Calculations on Fm-3m Rh(100) on Cmcm Ta3N5(110) with r2SCAN+rVV10 with HSE06 band edges (remark: this method failed a lab check: a barrier's change between two metals on one substrate) yield a φBn of 0.72 eV and a φBp of 1.51 eV.

Calculations on P4/nmm LaSF(001) on Imma Zn2SnO4(010) [spinel (110)] with r2SCAN+rVV10 with HSE06 band edges yield a valence band lineup (LaSF measured from Zn₂SnO₄) of 0.80 eV and a conduction band lineup (LaSF measured from Zn₂SnO₄) of 0.34 eV.